1. TDMAT adsorbed on the bare Pt(111) surface, adsorbed as the whole molecule, 0.94 per square nanometre: rev-vdW-DF2 shortest Ti-Pt bond length between adsorbate and surface 2.75 Å